Calculated properties

SiGeC4N8 (P-43m) | TPSS (remark: doubtful: the cell and its end members may not have kept one structure) | E_mix (ref. SiC2N4 and GeC2N4, both Pn-3m) -0.172 meV atom⁻¹